corundum-type gallium sesquioxide, Si substitutional on O (Si_O) / HSE06 hybrid DFT (remark: the host's gap may be too narrow) / (2+/4+) charge transition level below the CBM: 0.69 eV
S at the Ru(0001)/Ti(0001) coincidence interface, most open Ru site, substitutional, solute density 1 per 1.01 nm², matching ratio 16:13 surface cells, θ = 13.9°, Ti strain of 2.2% and 2.2% / r2SCAN meta-GGA (remark: not checked against measurements; an idealized interface, with no sites tried inside the Ti) / E_seg relative to a substitutional site in bulk Ru (negative if bound): -2.29 eV
monoclinic hafnium(IV) oxide (space group P2_1/c, #14), Si–W complex (Si_Hf–W_Hf), charge 0, spin 1, about C1 symmetry, nucleus: Hf with 7 O at 2.07 to 2.30 Å, 3.33 Å from the atom with the most spin / HSE06 hybrid DFT (remark: hardly checked against measurements for such a metal; the isotropic part lacks core polarization) / ¹⁷⁷Hf A-tensor eigenvalue of smallest magnitude: 12.7 MHz / ¹⁷⁷Hf principal hyperfine coupling constant (middle by magnitude): 13.2 MHz / ¹⁷⁷Hf principal hyperfine coupling constant (largest in magnitude): 14.3 MHz
gas-phase abstraction TaH3Cp2 + CH3 → TaH2Cp2 + CH4 / transition-state theory with Eckart tunneling on ωB97M-V//ωB97X-D3(BJ) (remark: not checked against measurements; strong spin-orbit coupling is left out) / log10(k∞/k_coll) at 100 °C: -4.7 / log10(k∞/k_coll) at 200 °C: -4.5 / log10(k∞/k_coll) at 300 °C: -4.3 / log10(k∞/k_coll) at 400 °C: -4.2
aqueous reaction Si(OH)3-OSi(NH2)3 + H2O (Si-O bond cleavage, silicon oxynitride cluster model), +3 explicit H2O, pure H2O, associative / r2SCAN-D4/SMD//B3LYP-D4 (remark: this method missed its lab check; in ωB97M-V/SMD it lies below a neighboring minimum, so is no barrier from that side) / G(TS1) − G(separated reactants) for Si–O formation at 25 °C: 52.5 kJ/mol
SiH3SiHSiH3 adsorbed on Si-terminated MnP-type RhSi(011) (axes b < a < c) precovered with 8.8 Cl per nm², 1.58 nm² cell / rev-vdW-DF2 (remark: an adsorbed state may be short-lived) / q_Bader(ads): 0.75 e / adsorption-induced work function change: -0.40 eV / wavenumber of the stiffest harmonic adsorbate mode: 2209 1/cm
reaction Ti(HN(CH3)2)(N(CH3)2)(NH2)(Cp)* → Ti(N(CH3)2)(NH2)(Cp)* + HN(CH3)2* on N/Ti-terminated TiN(100) / harmonic transition-state theory on rev-vdW-DF2 (remark: this method missed its lab check on barriers) / lg(k_fwd/s⁻¹) at 200 °C: 9.6 / lg(k_fwd/s⁻¹) at 300 °C: 10.2 / lg(k_fwd/s⁻¹) at 400 °C: 10.6 / log10 of the reverse rate constant in s⁻¹ at 300 °C, per site at unit coverages: -3.2
SnSe2-supported ZrSSe layer (Se-Zr-S bottom to top) in AbC CbA registry, stacking listed bottom to top, anions in uppercase, layers strained to a common in-plane lattice constant / rev-vdW-DF2 (remark: not checked against measurements; sensitive to the choice of valence shells) / total energy relative to the AbC AcB stacking: 65.89 meV per unit cell / vertical distance between the nearest atomic planes of adjacent layers: 3.622 angstrom
(CH3)2NNH2 on C2H5-precovered Ru(0001) (4.9 C2H5/nm²), slab area 1.02 × 10⁻¹⁴ cm² per cell / rev-vdW-DF2 (remark: the layer has a lower arrangement that the search missed; the search may have missed a lower arrangement of the layer) / minimum bond length from adsorbed-species nitrogen to surface ruthenium: 2.23 angstrom / longest C–N bond in the adsorbed species: 1.46 angstrom / N–N bond length in the adsorbate: 1.45 angstrom
interstitial oxygen near the interface between amorphous HfO2 and the underlying amorphous InGa3Zn2O8, 0.7 Å inside a-HfO2 from interface 1, coordinated by 2 O (q = +2) or by 2 Hf and 2 Zn (q = -2) / HSE06 hybrid DFT (remark: one site in one model; shallow levels aren't counted; includes a wider rearrangement of the stack) / equilibrium trap charge state with EF at Ev of a-InGa3Zn2O8: 2 e / q at EF = E_CBM of amorphous InGa3Zn2O8: -2 e
NO adsorbed on Ir(111) precovered with 1.9 (Cp) per nm², 1.61 nm² cell / r2SCAN+rVV10//rev-vdW-DF2 (remark: the same calculation in rev-vdW-DF2 missed its lab check on clean surfaces; the layer has a lower arrangement that the search missed; the clean surface's cell may differ in width) / ΔΔE_ads vs. clean surface (positive = weaker binding): -0.06 eV
Ge(100)-(2×1) slab with one OH at the same end of every dimer in a row and one H at the opposite end, N atom (in C8H25HfN4; bonded to H, 2 C and Hf) of reacted Hf(NMe2)4 (turned into C8H26HfN4O (with H2O from the slab, on Ge and O)), at a coverage of 0.78/nm² / r2SCAN+rVV10 (remark: other products may be lower) / r(N-H): 1.02 angstrom / r(N-C): 1.47 angstrom / r(N-Hf): 2.39 angstrom / height above the topmost non-hydrogen atom of the adsorbate-free surface: 2.0 angstrom
HfF4 (amorphous), reaction Hf(NMe2)3* + F* → Hf vacancy + HfF(NMe2)3(g) at a top Hf atom (originally bonded to 6 F), periodic surface cell, 1.39 nm² in area / RPBE//r2SCAN+rVV10 (remark: not checked against measurements; a state may be metastable; one site of one small amorphous model) / ΔE_des of the etch product: -0.61 eV
amorphous InGaZnO_x (In/Ga/Zn molar ratio 1/1/2), O atom (bonded to 2 Ga and 1 Zn; to 1 In, 1 Ga and 2 Zn without the defect; 1.93 Å from the defect) at an O vacancy (charge +2; the missing O was bonded to 1 In and 2 Ga; nearest metals Ga at 1.8 Å, In at 2.4 Å, Ga at 2.7 Å, Ga at 3.2 Å and In at 3.6 Å) / HSE06 on r2SCAN geometries (remark: such values missed their lab check; a learned potential made the glass) / C_Q(¹⁷O): 6.09 MHz
SiGe (F-43m) with Pb replacing 1.56% of the Si atoms (3.7×10²⁰ cm⁻³), neutral dopants arranged periodically in an ordered alloy, fixed undoped r2SCAN cell, without spin-orbit interaction / TASK on r2SCAN geometries (remark: not checked against measurements) / impurity potential seen by electrons 0.04 eV from EC at a crystal momentum transfer of 0.57 Å⁻¹ (rms matrix element × V_cell): 57 eV Å³
V_O with 2 added H near the a-HfO2/a-SiO2 interface, 0.8 angstroms inside the SiO2 (amorphous) from interface 1 / HSE06 hybrid DFT (remark: one site in one model; this method missed its lab check) / thermodynamic charge-state transition energy (+2/0) measured from the valence band top of amorphous HfO2: 3.02 eV
C2H5 adsorbed on Al-terminated Al3Ti(110) precovered with 10.7 C per nm², 1.4 nm² cell / RPBE//rev-vdW-DF2 (remark: the same calculation in rev-vdW-DF2 missed its lab check on clean surfaces; the surface itself rearranges; the layer rearranges into a lower form than its reference; the layer has a lower arrangement that the search missed; may include a further rebuilding of the surface) / formation energy relative to CH4(g) and H2(g): 0.62 eV / ΔΔE_ads vs. clean surface (positive = weaker binding): -1.06 eV
the gas-phase dissociative electron attachment e⁻ + Nb(O)Et3 → Nb(O)Et2 + C2H5⁻ / PBE0-D3(BJ)//ωB97X-D3(BJ) (remark: not checked against measurements) / 0 K thermochemical threshold energy: 2.98 eV
amorphous In-Ga-O with In:Ga = 1:1, O atom (bonded to 2 In and 1 Ga; 3.30 Å from the defect) at an O vacancy with one H 3.2 Å away (charge -1; as H on metal; the missing O was bonded to 1 In and 2 Ga; the metals nearest to the vacant site are In at 1.7 Å, Ga at 1.7 Å, Ga at 2.2 Å, Ga at 2.6 Å and Ga at 3.5 Å) / LAK on r2SCAN geometries (remark: such values missed their lab check; a learned potential made the glass; metals trap two of the electrons, and in HSE06 such forms are almost never as stable as charge +1; includes a lasting rearrangement of the glass) / C_Q(¹⁷O): 3.53 MHz
InGaZnO4 (indium gallium zinc oxide) (space group P2/m, #10), W–Zn complex (W_In–Zn_Ga), cation-ordered structure, In site coordinated by 6 O, average distance 2.19 Å, total magnetic moment 1 μB for q = +1 and 2 μB for q = 0, metastable configuration for q = +1 / HSE06 hybrid DFT / (0/+) charge transition level above the VBM: 2.89 eV / (0/+) charge transition level below the CBM: 0.13 eV
SiClCH3 adsorbed on Si/Ti-terminated C54-TiSi2(131) (axes a < b < c) / optB88-vdW//rev-vdW-DF2 (remark: the same calculation in rev-vdW-DF2 missed its lab check) / formation energy w.r.t. CH4(g) + SiH4(g) + HCl(g) + H2(g): -1.81 eV
RuH2(PF3)2(ads) → RuH2(PF3)(ads) + PF3(ads) on mixed-terminated (Al/Ru) RuAl(110) / optB88-vdW//rev-vdW-DF2 (remark: the same calculation in rev-vdW-DF2 missed its lab check; a bond is so stretched that an adsorbate may be little more than its pieces; a ligand is bound by another atom than usual) / forward activation barrier from the adsorbed reactant: 0.04 eV
SiO2 (amorphous, densified), reaction Si-O + H2 → Si-H + H-O of one molecule with one Si-O bond, minimum over the sampled bonds of this type / r2SCAN+rVV10 (remark: barely checked against measurements; the glass is a bond-switching model; probably about 0.2 eV too low, to judge by coupled cluster on molecules) / transition-state energy relative to the gas-phase molecule and pristine glass: 1.73 eV
fluorinated monoclinic HfO2(-111), with 18.3 F per nm², reaction Hf(tfac)4* → Hf vacancy + Hf(tfac)4(g) (tfac = trifluoroacetylacetonate) at a top Hf atom (originally bonded to 6 F; already out on the surface, 6.3 Å from its lattice site), in a rebuilt form of the surface, 1.31 nm² cell / RPBE//r2SCAN+rVV10 (remark: not checked against measurements; crowded by its periodic images; includes a rearrangement of the surface; the surface has many rebuilt forms, and lower ones may exist; the surface is metastable, as it has a lower form) / ΔE_des of the etch product: -1.42 eV
amorphous InGaZnO_x (In/Ga/Zn molar ratio 5/1/6), O atom (bonded to 1 In, 1 Ga and 2 Zn; 3.75 Å from the defect) at interstitial H (charge -1; as a hydroxyl; nearest metals Zn at 2.3 Å, Zn at 2.4 Å, Zn at 2.5 Å, In at 2.5 Å and Zn at 2.8 Å) / LAK on r2SCAN geometries (remark: such values missed their lab check; a learned potential made the glass; it may ionize in a larger cell; metals trap two of the electrons, and in HSE06 such forms are almost never as stable as charge +1) / C_Q(¹⁷O): -1.55 MHz
amorphous In-Zn-O with In:Zn = 2:1, O atom (neighbours Zn at 1.94 Å (which has 4 O), Zn at 1.98 Å (4 O), In at 2.04 Å (5 O); 3.44 Å from the defect) at interstitial H (charge -1; as H on metal; nearest metals Zn at 1.7 Å, In at 1.9 Å, Zn at 2.8 Å, Zn at 3.0 Å and Zn at 3.4 Å) / r2SCAN meta-GGA (remark: such values missed their lab check; a learned potential made the glass; usually not the lowest form at this charge; includes a lasting rearrangement of the glass) / C_Q(¹⁷O): 4.76 MHz / η (EFG): 0.74
oxygen vacancy near the HfO2/Ge(001) interface, 1.1 Å into the amorphous HfO2 from interface 2, the lower (001) face of Ge against HfO2, at a site bonded to 1 Ge + 1 Hf / HSE06 hybrid DFT (remark: one site in one model; includes a wider rearrangement of the stack; a nearby site is lower; a lower state of another sort isn't counted; not converged with the cell's size; this method missed its lab check) / effective correlation energy U for defect charge q = -1: -0.52 eV
reaction Mo(N(CH3)2)2* + H* → Mo(N(CH3)2)* + HN(CH3)2* on Mo/Si-terminated tetragonal MoSi2(110) / rev-vdW-DF2 (remark: this method puts whole depositions too far uphill) / reaction energy for separately adsorbed reactants and products: 0.66 eV
sinoite (disilicon dinitride oxide), B–O complex (B_Si–O_N), defect charge -1, electron spin 1/2, point symmetry ~C1 / HSE06 hybrid DFT (remark: this charge is never the stable one) / total net spin on boron atoms: 0.50 electrons / total net spin on nitrogen atoms: 0.17 electrons / total net spin on oxygen atoms: 0.14 electrons / total net spin on silicon atoms: 0.19 electrons
surface reaction SiF_ads → F_ads + Si_ads on the mixed Co–Si termination of CoSi2(110) / r2SCAN+rVV10//rev-vdW-DF2 (remark: the same calculation in rev-vdW-DF2 missed its lab check) / forward activation barrier from the adsorbed reactant: 1.81 eV
amorphous In-Zn-O with In:Zn = 1:1, H atom (neighbours Zn at 1.70 Å (which has 3 O), In at 2.01 Å (5 O); nearest O at 2.73 and 2.80 Å) at an O vacancy holding two H (charge +2; as one H on metal and a hydroxyl; the missing O was bonded to 2 In and 2 Zn; nearest metals Zn at 1.9 Å, In at 2.1 Å, Zn at 2.6 Å, In at 3.0 Å and In at 3.6 Å) / HSE06 on r2SCAN geometries (remark: such values missed their lab check, which had only other elements; a learned potential made the glass) / ²H C_Q: 0.052 MHz / η (EFG): 0.29
bromellite (beryllium monoxide), B substitutional on Be (B_Be), in the q = -3 charge state / r2SCAN meta-GGA / atoms-in-molecules (AIM) charge of one oxygen atom 1.4 Å from the defect's center: -1.71 e / atoms-in-molecules (AIM) charge of one oxygen atom 1.8 Å from the defect's center: -1.66 e / atoms-in-molecules (AIM) charge of one beryllium atom 1.9 Å from the defect's center: 1.70 e / atoms-in-molecules (AIM) charge of one beryllium atom 2.2 Å from the defect's center: 1.71 e / atoms-in-molecules (AIM) charge of one oxygen atom 2.2 Å from the defect's center: -1.69 e / atoms-in-molecules (AIM) charge of one beryllium atom 2.3 Å from the defect's center: 1.66 e